With r²SCAN, we obtain for Re on the Al site (ReAl) in monoclinic WAlO4 (C2/m) (1 of 8 replaced) (remark: doubtful) a total spin moment ms of the cell of 2.082 μ_B and a maximum spin magnetic moment on a single atom of 1.578 μ_B.
With r²SCAN, we obtain for a neutral C interstitial (C_i) in tetragonal Fe3Co4 (I4/mmm) (Fe-rich environment, 35 atoms per supercell) a formation energy of 2.2 eV.
With PET-MAD-S 1.6 (machine-learned potential), we obtain for tetragonal La2Pt2In (P4/mbm) an E_f of -1.2 eV/atom.
With TPSS, we obtain for IrPTe (P213) an electron effective mass of 0.60 m_e.
With HSE, we obtain for a (010)-oriented monoclinic GaAlB2P4 surface (Cm) (slab thickness = 3.5 Å) a calculated lowest direct band-gap energy E_dir of 2.306 eV.
Calculations on trigonal HfZr3Se6Te2 (P3m1) with rVV10 yield a near-Fermi-level density of states (DOS, window half-width ≈ 0.4 eV) of 0.222 states/eV per atom.
Calculations on trigonal Nb2W3Mo4 (P-3m1) with mBEEF (remark: doubtful: it includes the strain energy of another functional's geometry) yield an E_f of -0.1 eV/atom.
Calculations on a neutral Cu interstitial (Cu_i) in trigonal Zn3Se2Te (P3m1) (24 atoms/cell) with GGA-PBEsol (remark: doubtful) yield a total spin moment ms of the cell of 0.000 μ_B and a maximum spin magnetic moment on a single atom of 0.000 μ_B.
Calculations on a (100)-oriented tetragonal CdZn2SSe2 surface (I-4m2) (slab thickness = 8.0 Å) with HISS yield an E_vac − E_VBM of 6.5 eV.
With GGA-PBEsol, we obtain for triclinic Cd6Hg12Zn3Te19I2 (P1) (pair in the far arrangement) (remark: doubtful: the reference from which the result counts may be unsound) an E(pair) − E(isolated defects) of 0.025 eV.
Calculations on the (110) surface of Fr5Br2I3 (C2/m) (5.1 Å film) with r²SCAN yield an E_vac − E_VBM of 5.5 eV.
Calculations on a (110)-oriented tetragonal TaMoN surface (P4/nmm) (slab thickness = 10.8 Å) with r²SCAN yield a WF of 3.8 eV.
Calculations on trigonal CoPt2Ni3 (P-3m1) with PBEsol+DMFT yield a calculated electronic band gap of 0.0 eV.
Calculations on a (100)-oriented tetragonal MnAuZn2 surface (I-4m2) (slab thickness = 6.0 Å) with GGA-PBEsol yield an E_surf of 1.4 J m-2.
Calculations on an isolated sheet of o-SiP2 (Pnma) (2-layer) with r2SCAN+rVV10 yield an electron effective mass of 0.26 m_e.
With r²SCAN, we obtain for a (101)-oriented tetragonal ScPd5Zn4 surface (P4/mmm) (slab thickness = 9.3 Å) (remark: doubtful) a near-Fermi-level density of states (DOS, window half-width ≈ 0.2 eV) of 0.346 states/eV per atom.
With r2SCAN+rVV10, we obtain for orthorhombic Cu6Zn5Al (Cmmm) a near-Fermi-level density of states (DOS, window half-width ≈ 0.4 eV) of 0.221 states/eV per atom.
With r²SCAN, we obtain for a neutral Ti-on-Sb antisite (TiSb) in tetragonal TiCu2Sb (P4/mmm) (32 atoms/cell) a mean radial shift ⟨Δr⟩ of the defect's first neighbours (negative if inward) of -0.067 angstrom and a largest atomic shift in the host crystal of 0.101 angstrom.
With LDA, we obtain for In on the Ge site (InGe) (site 5 of 5) in monoclinic SnGe5 (P21) (1 of 20 replaced) a calculated energy gap between occupied and unoccupied states of 0.000 eV.
With HISS, we obtain for a (110)-oriented tetragonal Nb5Ru surface (P4/mmm) (slab thickness = 6.8 Å) a calculated electronic band gap of 0.0 eV.
Calculations on Ge on the Al site (GeAl) (next to 8 Al and 4 Mo) in orthorhombic TaTiMo2Al12 (Fmmm) (1 of 24 replaced) with GGA-PBEsol yield a near-Fermi-level density of states (DOS, window half-width ≈ 0.4 eV) of 0.381 states/eV per atom.
Calculations on a (100)-oriented orthorhombic Ag2SiSe3 surface (Cmc21) (slab thickness = 12.0 Å) with LDA yield an electron affinity (EA) of 4.6 eV.
Calculations on monoclinic MoWS3 (Pm) with LAK yield a near-Fermi-level density of states (DOS, window half-width ≈ 0.4 eV) of 0.344 states/eV per atom.
Calculations on a (101)-cut slab of MgZr2Au3 (t_film ≈ 12 Å, surface ∥ parent {301}_tet, Hg replacing the outermost Au) with vdW-DF-C09 yield a near-Fermi-level density of states (DOS, window half-width ≈ 0.2 eV) of 0.805 states/eV per atom.
With GGA-PBEsol, we obtain for a (111)-oriented cubic Pd2Ni6N surface (Fm-3m) (slab thickness = 16.9 Å) an E_surf of 2.0 J m-2.
Calculations on vanadium on the Cr site (6-fold site) in η-Nb3Cr3C (1 of 12 replaced) with r²SCAN (remark: doubtful: the average over energy may be far from the value at the Fermi level itself, and can even change the other way) yield a near-Fermi-level density of states (DOS, window half-width ≈ 0.4 eV) of 0.665 states/eV per atom.
Calculations on a (001)-oriented monoclinic K2IrBr6 surface (C2/m) (slab thickness = 11.9 Å) with LDA (remark: doubtful: it includes the strain energy of another functional's geometry) yield an E_surf of 0.2 J m-2.
Calculations on a (110)-oriented cubic W3Cr surface (Fm-3m) (slab thickness = 4.4 Å) with SevenNet-l3i5 (machine-learned potential) yield an E_surf of 3.5 J m-2.
Calculations on a (001)-oriented orthorhombic Pd8InGa2 surface (Immm) (slab thickness = 12.1 Å) with PET-OMAD-S (machine-learned potential) yield an E_surf of 1.6 J m-2.
Calculations on a (11-20)-oriented rhombohedral FeIr2Pd surface (R3m) (slab thickness = 6.7 Å) with HSE yield a near-Fermi-level density of states (DOS, window half-width ≈ 0.2 eV) of 0.445 states/eV per atom, a degree of spin polarisation around EF of 26.00 % and a maximum spin magnetic moment on a single atom of 3.422 μ_B.
With HSE, we obtain for P substituting for O (5-fold site) in Mg6ZrO8 (Fm-3m) (1 in 32) an a-axis length of 8.645 angstrom, an average of the 5 shortest interatomic distances from the doping site of 2.472 angstrom and a ΔV_atom/V_atom of 2.515 %.
With HSE12, we obtain for a sheet of HfTe2 (R-3m) (1 layer) (remark: doubtful) a calculated electronic band gap of 0.4 eV.